Compound & Symmetry & Case & Method & Electronic density of states near the Fermi level (within about 0.4 eV) [states/eV per atom] & Strain-induced change in total energy [meV/atom] & Uniaxial tensile stress (negative in compression) [GPa] \\
\hline
Zr$_4$Co$_7$Ge$_6$ & No. 229 & ε = +3% along [001], all other strain components zero & DFT-PBE & 0.577 & 10.26 & 7.492 \\